Simulation summary

formula	space group	functional	largest site-resolved magnetic moment [μB]	magnetization [T]	absolute spin polarisation at the Fermi level [%]	energetic preference for ferromagnetism over the lowest-lying alternative ordering [meV per magnetic atom]
UMn2Si2	I4/mmm	r2SCAN meta-GGA	3.13	0.00	0.0	-90